Computed values

At the r²SCAN+rVV10 level, orthorhombic germanium monoselenide shows an interlayer sliding barrier of 6.22 meV/Å².
At the r²SCAN+rVV10 level, Sc2CBr2 (space group R-3m) shows an interlayer sliding barrier of 0.93 meV/Å² and a sliding energy barrier (higher value if there are two interlayer gaps) of 0.93 meV/Å².